First-principles data

* hexagonal Hf6P2As [P-62m]: HSE formation energy -0.9 eV per atom
* orthorhombic Mg5Ag6Cd [Immm]: GGA-PBEsol formation energy -0.2 eV per atom
* tetragonal HfCoC2 [P4/nmm]: HSE (remark: doubtful: it includes the strain energy of another functional's geometry) formation energy -0.2 eV per atom
* monoclinic Hg2Zn6SeSTe6 [Cm]: HSE formation energy -0.5 eV per atom
* monoclinic Li2PbGeS3Se [Cc]: WC (remark: doubtful: it includes the strain energy of another functional's geometry) formation energy -0.9 eV per atom
* trigonal ScHf3C2Te2 [P3m1]: mBEEF formation energy -0.9 eV per atom
* orthorhombic germanium oxide [Pbca]: LDA (remark: doubtful: it includes the strain energy of another functional's geometry) formation energy -1.9 eV per atom [experiment: GeO2 (phase not stated): formation enthalpy = -580 kJ/mol, or -2.004 eV/atom (298 K)]
* monoclinic Ba2Mg4Si3GeO14 [Pm]: GGA-PBEsol formation energy -2.8 eV per atom
* orthorhombic Ge3Si5 [Pmm2]: vdW-DF3-opt1 (remark: doubtful: it includes the strain energy of another functional's geometry) formation energy 0.0 eV per atom
* trigonal PbCdSe2 [P3m1]: GGA-PBEsol formation energy -0.4 eV per atom
* trigonal Pb3Hg3S2Se4 [P-3m1]: OFR2 formation energy -0.4 eV per atom
* hexagonal YNi2Ge [P6_3/mmc]: PET-OMat-S (machine-learned potential) formation energy -0.6 eV per atom
* monoclinic Au2AgCu2Zn2 [C2/m]: PET-OMAD-S (machine-learned potential) formation energy -0.1 eV per atom
* monoclinic TiSTe [P2/m]: r²SCAN (remark: doubtful: it includes the strain energy of another functional's geometry) formation energy -1.2 eV per atom
* rhombohedral CoAg [R-3m], spins ferromagnetic: LDA (remark: doubtful: it includes the strain energy of another functional's geometry) formation energy 0.5 eV per atom
* rhombohedral W6Os7 [R-3m]: HSE (remark: doubtful: it includes the strain energy of another functional's geometry) formation energy 0.3 eV per atom
* orthorhombic Cd2Al [Immm]: GGA-PBEsol formation energy 0.1 eV per atom
* Mn5Ni [P-62m]: LDA (remark: doubtful: it includes the strain energy of another functional's geometry) formation energy -0.1 eV per atom
* monoclinic Pb2SnHgS4 [P2/m]: HSE (remark: doubtful: it includes the strain energy of another functional's geometry) formation energy -0.3 eV per atom
* hexagonal Mg2Y2O5 [P6_3/mmc]: SCAN formation energy -3.3 eV per atom
* tetragonal AgCu2BiSe4 [I-42m]: r²SCAN formation energy -0.2 eV per atom
* tetragonal FeCu4Ni4 [I4/mmm]: GGA-PBEsol formation energy 0.0 eV per atom
* triclinic C6H12N2S4 [P-1]: PBEsol+D3 (remark: doubtful: it includes the strain energy of another functional's geometry) formation energy -0.2 eV per atom
* CdHgSe2 [I-42d]: PET-MAD-S 1.6 (machine-learned potential) formation energy -0.5 eV per atom